DFT results

[HSE06+D3(BJ)] MoVS4 in Cm: density of states within about 0.2 eV of the Fermi level = 0.299 states/eV per atom
[vdW-DF2] MgCa₄ in P-42₁c, (1 1 0) slab, slab thickness = 14.9 Å: density of states within about 0.2 eV of the Fermi level = 1.329 states/eV per atom
[r2SCAN meta-GGA] Rh₂V, thin (100)-oriented layer, thickness ≈ 10 Å: density of states within about 0.2 eV of the Fermi level = 0.927 states/eV per atom
[HSE06 hybrid DFT] Fe₇Si in I4/mmm: density of states within about 0.2 eV of the Fermi level = 0.295 states/eV per atom, spin polarisation near the Fermi level = -19.85 %, largest spin moment on one atom = 2.854 μB